Calculated properties

Rb₂Na₂ThO₄ (C2/m), Ba_Na, substitution level 1/6 by DFT-PBEsol => substitutional energy -0.6 eV
HfTi₅AlC₃ (R3m) by TASK => DOS within ~0.4 eV of E_F 0.410 states/eV per atom
DyNiSb₂ (P4/nmm), Mn_Ni, x_Mn = 25% by DFT-r2SCAN (remark: doubtful: the cells may be in different spin or electronic states, so their differences needn't come from the stated change) => DOS within ~0.4 eV of E_F 0.819 states/eV per atom, spin polarisation near the Fermi level -38.17 %, total spin moment per cell 22.56 μB, largest single-site spin moment (m_max) 4.716 μB
CoNb₃S₆ (P6₃22), Sb_Nb (site 1 of 2), substitution level 1/12 by DFT-r2SCAN (remark: doubtful: a missing or small moment may come from starting with too little spin, or none) => cell length a 5.823 Å, lattice parameter c 11.71 Å
MgNiP (P6₃/mmc), S_P, substitution level 1/8 by MN15-L => DOS within ~0.4 eV of E_F 0.432 states/eV per atom
K₃DyV₂O₈ (P-3m1), P_O (2-fold site), x_P = 12.5% by TASK (remark: not the ground state) => calculated largest eigenvalue gap in the neighborhood of the Fermi level 0.854 eV, calculated E_gap (HOMO-LUMO) 0.132 eV
Cd₅HgTe₆ (R3), V_Cd⁰ (site 1 of 3), 24-atom simulation cell by DFT-PBEsol (remark: doubtful) => total spin moment per cell 0.297 μB, largest single-site spin moment (m_max) 0.044 μB
ScNiP (Pnma), (010) surface, 3.7 Å film by vdW-DF3-opt2 => DOS within ~0.2 eV of E_F 0.701 states/eV per atom
PdSe (101) (P4₂/mmc), film 9.5 angstroms in thickness by v2-sregTM => ionization energy 5.3 eV
Ti₃Ni₃Ge₂Si (10-10) (P-62m), film 16.0 angstroms in thickness by DFT-HSE06 => DOS within ~0.2 eV of E_F 0.395 states/eV per atom
In2GaAs2Sb (I-4m2) by MACE-MPA-0 (machine-learned potential) => formation energy -0.2 eV atom⁻¹
Ba₂Au₃Zn₄Ge (P-4m2), Ag_Au (5-fold site), x_Ag = 6.67% by DFT-PBEsol => DOS within ~0.4 eV of E_F 0.490 states/eV per atom
kotulskite (PdTe) (P63/mmc) by rev-vdW-DF2 (remark: doubtful) => DOS within ~0.4 eV of E_F 0.455 states/eV per atom
LaNiSb (P6₃/mmc), Pb_Sb, substitution level 1/8 by DFT-r2SCAN => substitutional energy 1.5 eV
Ba₄PdCuZn₂ (P-6m2) by DFT-PBEsol => V/N 36 A^3/atom
Sn₄Ge₃Si₅ (Pm), Pb_Sn (next to 2 Si and 2 Sn), substitution level 1/8 by DFT-HSE06 => calculated E_gap (HOMO-LUMO) 0.067 eV